First-principles data

- Ni2Mo3O8 in P63mc, +2% uniaxial strain along [0001], other dimensions held: r2SCAN meta-GGA (remark: doubtful: a label or description may not fit the structure that was computed) ⟨dNN⟩ 1.964 angstrom, distance from molybdenum to the closest atom in its first coordination shell 2.005 angstrom, longest Mo–X distance (X = first-shell neighbor) 2.073 angstrom